Computed values

sodium tetrafluoroaurate(III) (I4/mcm), temperature: 300
functional: r²SCAN
proportion of heat-carrying phonon scattering due to four-phonon interactions in an r2SCAN BTE calculation at 300 K: 20 %

N4 Sc2 W1 (Fd3̄m), temperature: 300, grain: 50
functional: r²SCAN
proportion of heat-carrying phonon scattering due to four-phonon interactions in an r2SCAN BTE calculation at 300 K: 3 %
Λ_50 at 300 K (phonon BTE, r2SCAN): 144.2 nm
fraction of bulk lattice thermal conductivity retained at a grain size of 50 nm at 300 K (r2SCAN): 35 %

Li2B2Se5 (Cmme), temperature: 300
functional: r²SCAN
proportion of heat-carrying phonon scattering due to four-phonon interactions in an r2SCAN BTE calculation at 300 K: 17 %
Λ_50 at 300 K (phonon BTE, r2SCAN): 7.7 nm

half-Heusler TiNiGe (F4̄3m), temperature: 300
functional: r²SCAN
proportion of heat-carrying phonon scattering due to four-phonon interactions in an r2SCAN BTE calculation at 300 K: 4 %
Λ_50 at 300 K (phonon BTE, r2SCAN): 50.6 nm
r2SCAN gain in phonon thermal conductivity at 300 K with all elements monoisotopic: 15.3 %

PtI3 (C2/c)
functional: r2SCAN+rVV10
proportion of heat-carrying phonon scattering due to four-phonon interactions in an r2SCAN BTE calculation at 300 K: 11 %
r2SCAN-BTE phonon thermal conductivity at 300 K, maximised over all directions: 1.07 W m⁻¹ K⁻¹

AlSiP3 (Pnma)
functional: r²SCAN
proportion of heat-carrying phonon scattering due to four-phonon interactions in an r2SCAN BTE calculation at 300 K: 6 %

CaI2 (Pbcn), temperature: 300
functional: r2SCAN+rVV10
proportion of heat-carrying phonon scattering due to four-phonon interactions in an r2SCAN BTE calculation at 300 K: 22 %
Λ_50 at 300 K (phonon BTE, r2SCAN): 6.7 nm

Fe1 Si1 W1 (F4̄3m), temperature: 300
functional: r²SCAN
proportion of heat-carrying phonon scattering due to four-phonon interactions in an r2SCAN BTE calculation at 300 K: 1 %
Λ_50 at 300 K (phonon BTE, r2SCAN): 146.6 nm